Simulation summary

## orthorhombic Ag2SiSe3 [Cmc21, orthorhombic], (100) surface plane, 12.0 Å film
HLE16 results
ionization potential (IP): 6.96 eV

## tetragonal YSc2Pd3 [P4/mmm, tetragonal]
SevenNet-0 (machine-learned potential) results
volume per atom: 19.5 Å³/atom